When Ga2Sn2Bi (space group I4/mmm) is calculated with TM (remark: doubtful: it includes the strain energy of another functional's geometry), the formation energy per atom is 0.02 eV atom⁻¹.